Computed values

r2SCAN molecular dynamics run on Sb2Te3, PKA on the Te sublattice, tetradymite structure, site with 6 Sb neighbours, 140 atoms, T = 0 K, r2SCAN+rVV10 lattice, knock-on along [0.07 -1 0.93 0.13] at 47° to the closest bond direction, path passing 1.9 Å from the Te atom 4.0 Å ahead, one run, E_PKA = 13.1 eV finished: distance of the struck atom from its site (at 881.9 fs) = 3.29 Å
r2SCAN molecular dynamics run on GaInAs2, PKA on the Ga sublattice, CuAu-ordered ZB, knock-on atom with 4 As neighbours, 144-atom box at 0 K, recoil direction [0.32 -1 -0.62], 23° off the nearest bond, undeflected path passing 1.0 Å from the As atom 2.3 Å ahead, single 24.8 eV recoil run finished: distance of the struck atom from its site (at 654.65 fs) = 0.24 Å, distance of the struck atom from its site (at 982.46 fs) = 0.31 Å, distance of the struck atom from its site (at 1469.96 fs) = 0.45 Å